First-principles data

PBE predicts that Ti2CN(11-20) (R-3m) (film thickness 4.5 Å) has a surface energy of 3.28 J m-2.

PBE predicts that ordered In0.8Ga0.2P(100) (Imm2) (film thickness 8.2 Å) (remark: doubtful: it includes the strain energy of another functional's geometry) has a surface energy of 0.62 J m-2.

r²SCAN predicts that W2Ta(10-10) (P-3m1) (film thickness 15.8 Å) (remark: doubtful: it includes the strain energy of another functional's geometry) has a surface energy of 3.63 J m-2.

PBEsol predicts that Ga3P2As(100) (I-4m2) (film thickness 3.9 Å) has a surface energy of 0.65 J m-2.

LDA gives Mg6SiSn2(001) (Immm) (film thickness 14.0 Å) (remark: doubtful: it includes the strain energy of another functional's geometry) a surface energy of 0.72 J m-2.

PBE gives the (010) face of silver(II,III) oxide (Ag3O4) (P21/c) (film thickness 13.9 Å) a surface energy of 0.90 J m-2.

rev-vdW-DF2 predicts that TiCuAl(11-20) (P3m1) (film thickness 4.2 Å) (remark: doubtful: it includes the strain energy of another functional's geometry) has a surface energy of 1.63 J m-2.

WC gives hexagonal close-packed lanthanum(0001) (film thickness 9.1 Å) a surface energy of 0.86 J m-2.

PBE predicts that PdAgCuIn(11-20) (P3m1) (film thickness 6.1 Å) has a surface energy of 0.73 J m-2.

revPBE+D3(BJ) gives ordered AlAs0.8Sb0.2(11-20) (R3m) (film thickness 4.1 Å) (remark: doubtful: it includes the strain energy of another functional's geometry) a surface energy of 0.86 J m-2.

PBE+D3(BJ) gives InAlO3(10-10) (P63/mmc) (film thickness 8.5 Å) (remark: doubtful: it includes the strain energy of another functional's geometry) a surface energy of 1.20 J m-2.

PBEsol predicts that WAlN2(11-20) (P3m1) (film thickness 8.9 Å) has a surface energy of 1.50 J m-2.

LDA predicts that C54 titanium digermanide(100) (Fddd) (film thickness 3.7 Å) has a surface energy of 1.76 J m-2.

PBE predicts that ordered Ge0.5Si0.5O2(010) (Cmmm) (film thickness 12.4 Å) has a surface energy of 0.89 J m-2.

r²SCAN+rVV10 predicts that Pd4Se(001) (P-421c) (film thickness 5.6 Å) (remark: doubtful: it includes the strain energy of another functional's geometry) has a surface energy of 1.38 J m-2.

r²SCAN gives ordered In0.2Ga0.4Al0.4Sb(11-20) (R3m) (film thickness 8.9 Å) (remark: doubtful: it includes the strain energy of another functional's geometry) a surface energy of 0.54 J m-2.

PET-OMAD-S (machine-learned potential) predicts that rock-salt magnesium sulfide(110) (Fm-3m) (film thickness 5.5 Å) has a surface energy of 1.10 J m-2.

PBEsol predicts that zirconium carbosulfide MAX phase(11-20) (film thickness 8.5 Å) has a surface energy of 2.47 J m-2.

PET-OMat-S (machine-learned potential) gives ε-Ag3Sn(100) (film thickness 9.8 Å) a surface energy of 0.53 J m-2.

PBEsol gives the (11-20) surface of GaAlAsSb (P3m1) (6.3 Å film) (remark: doubtful: it includes the strain energy of another functional's geometry) a surface energy of 0.59 J m-2.

r²SCAN predicts that the (010) surface of Ni3Sn3Bi (Cm) (6.1 Å film) has a surface energy of 1.01 J m-2.

PBE predicts that the (100) surface of Cd4HgTe5 (Imm2) (6.9 Å film) (remark: doubtful: it includes the strain energy of another functional's geometry) has a surface energy of 0.27 J m-2.

MS2 predicts that wurtzite magnesium oxide(10-10) (film thickness 11.4 Å) (remark: doubtful: it includes the strain energy of another functional's geometry) has a surface energy of 1.46 J m-2. Experimentally, MgO (phase not stated) has a surface energy of 1.2 J/m² (single crystal, 77 K, approximate mean effective surface energy to initiate cleavage, pre-cracked and tested at -196 C, double-cantilever beam cleavage).

PBEsol gives InAl2AsBi2(010) (Cm) (film thickness 8.9 Å) (remark: doubtful: it includes the strain energy of another functional's geometry) a surface energy of 0.47 J m-2.

r²SCAN predicts that chalcopyrite zinc tin arsenide(110) (film thickness 4.1 Å) has a surface energy of 0.56 J m-2.

MACE-MPA-0+D3(BJ) (machine-learned potential) predicts that wolframite-type scandium tantalate(010) (P2/c) (film thickness 11.4 Å) has a surface energy of 1.09 J m-2.

r²SCAN gives the (11-20) surface of NiAs-type CrTe (P63/mmc) (8.1 Å film) (remark: doubtful: it includes the strain energy of another functional's geometry) a surface energy of 0.45 J m-2.

PBE gives VMoN2(10-10) (P-3m1) (film thickness 9.6 Å) (remark: doubtful: it includes the strain energy of another functional's geometry) a surface energy of 2.06 J m-2.

PW91 predicts that Nb2RhGa(110) (Pmmm) (film thickness 4.6 Å) (remark: doubtful: it includes the strain energy of another functional's geometry) has a surface energy of 1.55 J m-2.

PET-OMat-S (machine-learned potential) gives the (100) surface of W3Mo2 (C2/m) (6.5 Å film) a surface energy of 3.45 J m-2.

PBE predicts that the (110) surface of Ta2VC3 (I4/mmm) (8.7 Å film) (remark: doubtful: it includes the strain energy of another functional's geometry) has a surface energy of 1.41 J m-2.

r²SCAN+D3(BJ)-ATM gives ordered CuIn0.5Al0.5O2(10-10) (P-3m1) (film thickness 13.3 Å) (remark: doubtful: it includes the strain energy of another functional's geometry) a surface energy of 0.67 J m-2.